Simulation summary

At the PET-OMAD-S (machine-learned potential) level, ordered Hf0.5Zr0.5O2 in C2/m, monoclinic (C2/m order with 75% unlike pairs) shows an energy difference ΔE with respect to the C2/m arrangement having 25% dissimilar-atom pairs of -0.858 meV per atom.